Calculations on ZrCaK2S4 (P2/m) with Hartree-Fock yield a K0 of 42 GPa.

Calculations on Na2Be2PAs (P-6m2) with N12 yield a K0 of 53 GPa.

With PET-MAD-S 1.6 (machine-learned potential), we obtain for InCu2Ag (Ama2) a K0 of 100 GPa.

With PBEsol, we obtain for CuAgCdSiSe2Te2 (P1) a K0 of 56 GPa.

Calculations on CdLi2SiSe2STe (Cm) with PET-MAD-S 1.6 (machine-learned potential) yield a K0 of 37 GPa.

With PET-MAD-S 1.6 (machine-learned potential), we obtain for Hg3MgSeTe3 (R3m) a K0 of 40 GPa.

Calculations on ZnMgLi2Cs2S4 (C222) with PBEsol+D3(BJ) yield a K0 of 37 GPa.

With PBEsol, we obtain for Sc4AsTe3 (Cmmm) a K0 of 73 GPa.

With PBEsol, we obtain for GaIn3ScN5 (R3m) a K0 of 144 GPa.

Calculations on CdCu2SiS2Se2 (C2) with MACE-MPA-0 (machine-learned potential) yield a K0 of 62 GPa.

With PBEsol, we obtain for Ba2SnF8 (C2/m) a K0 of 48 GPa.

Calculations on GaVO3 (R-3) with CHGNet 0.3.0 (machine-learned potential) (remark: doubtful: the cell is unstable against strain in DFT) yield a K0 of 161 GPa.